According to r²SCAN, Lu2TaNbO8 [P2] (remark: doubtful: it includes the strain energy of another functional's geometry) has a formation energy of -3.51 eV per atom.